Computed values

Within SevenNet-0 (machine-learned potential), Ba2ZrPbO6 [P4/mmm] is found to have a bulk modulus B_0 of 120 GPa.
Within MACE-MPA-0 (machine-learned potential), FeMnPd2 [Pmmm, No. 47] (remark: not the ground state) is found to have a bulk modulus B_0 of 153 GPa.
Within MACE-MPA-0 (machine-learned potential), Ag7Au [Pmm2, No. 25] is found to have a bulk modulus B_0 of 84 GPa.
ordered Mg0.5Hg0.5Se0.5Te0.5 [P3m1, No. 156] was studied in DFT-PBE, where its bulk modulus B_0 equals 37 GPa.
t-Te was studied in PET-MAD-S 1.6 (machine-learned potential), where its bulk modulus B_0 equals 18 GPa. Experiment gives it a bulk modulus of 23 GPa (298 K, isothermal).
L12 Pt3Ga [Pm-3m] (on the lattice of Pt3Al) was studied in DFT-PBEsol, where its bulk modulus B_0 equals 268 GPa.
Within DFT-PBEsol, CaCdAsBr [P-6m2] (on the lattice of CaCdAsCl) is found to have a bulk modulus B_0 of 52 GPa.
Within PET-MAD-S 1.6 (machine-learned potential), ordered Cd0.2Hg0.8S [R3m, No. 160] is found to have a bulk modulus B_0 of 55 GPa.